Calculated properties

Compound & Symmetry & Theory & Result & experimental value \\
\hline
Hg3K2Ge2Te8 & C2 & PET-OMat-S (machine-learned potential) & lowest zone-center optical phonon frequency (negative if imaginary) 17.36 1/cm & - \\
ordered TaZr0.5Ti0.5O4 & Pmm2 & MACE-MPA-0 (machine-learned potential) & E_form -2.94 eV atom⁻¹ & - \\
ordered Mg0.5Zn0.5O & R3m & GW (G0W0@PBE) & computed band gap 3.27 eV & Mg0.5Zn0.5O (alloy): band gap 4.5 eV (film) \\
CdIrTh & P-62m & DFT (r2SCAN) & E_form -0.67 eV atom⁻¹ & - \\